First-principles data

the gas-phase reaction P(OH)3 → P(OH)2 + OH was studied in ωB97M-V//PBE0-D3(BJ) (remark: not checked against measurements), where its bond-breaking enthalpy at 298 K equals 443.2 kJ/mol, its reaction free energy at 298 K and 1 bar equals 394 kJ/mol, its reaction free energy at 500 K and 1 bar equals 360 kJ/mol and its reaction free energy at 700 K and 1 bar equals 327 kJ/mol.

the gas-phase reaction Zr(vinyl)4 → Zr(vinyl)3 + vinyl was studied in PBE0-D3(BJ) (remark: not checked against measurements), where its bond-breaking enthalpy at 298 K equals 297.3 kJ/mol and its entropy of reaction, ΔS_rxn (T = 298 K, P = 1 bar) equals 159 J/(mol K).